Computed values

According to DFT (r2SCAN), the (110) surface of Hf₂FeCu in No. 225 (film 6.7 angstroms in thickness) has a work function of 4.13 eV. According to DFT (r2SCAN), the (100) surface of ZrRhCuSi2 in I-4m2 (7.5 Å film) has a work function of 4.45 eV. At the DFT (r2SCAN) level, the (100) surface of TaNb₅W₂ in No. 139 (film 9.1 angstroms in thickness) shows a work function of 4.59 eV. According to DFT (r2SCAN), the (10-10) surface of MgCuAs in No. 186 (film 14.2 angstroms in thickness) (remark: doubtful) has a work function of 4.51 eV.